Calculated properties

When Pb_Ga in wurtzite gallium(III) nitride (charge +1) is calculated with hybrid DFT (HSE06) (remark: from a small supercell, whose images affect the defect strongly), the nearest-neighbor Pb–N distance (3 N atoms) is 2.11 Å, the spring constant along the Pb–N axis for each of the 3 nearest N atoms is 12.1 eV/Å², the 4th shortest Pb–N interatomic distance is 2.13 Å and the spring constant along the line from lead to the 4th closest nitrogen atom is 11.0 eV/Å².
When Pb_Al in wurtzite aluminium nitride in P6_3mc (charge +1) is calculated with DFT (PBEsol) (remark: from a small supercell, whose images affect the defect strongly), the nearest-neighbor Pb–N distance (3 N atoms) is 2.11 Å, the spring constant along the Pb–N axis for each of the 3 nearest N atoms is 12.1 eV/Å², the 4th shortest Pb–N interatomic distance is 2.14 Å and the spring constant along the line from lead to the 4th closest nitrogen atom is 10.1 eV/Å².